DFT results

Task: estimate the r2SCAN result for Al₂GaSb₃ [Cc].
Answer: E_f -0.26 eV per atom

Task: estimate the r2SCAN result for HfYB₄ [Pmmm].
Answer: E_f -0.82 eV per atom

Q: What does r2SCAN give for Ti₃GeO₈ [P2/m]?
A: The E_f is -2.93 eV per atom.

Task: estimate the r2SCAN result for Zr2Ir3In2 [R-3m].
Answer: E_f -0.73 eV per atom